When NiPtAl4 (Pmmn) (2 + 2 superlattice) is calculated with DFT (r2SCAN), the average distance d$_{avg}$ from Ni to the 8 nearest atoms is 2.454 angstrom.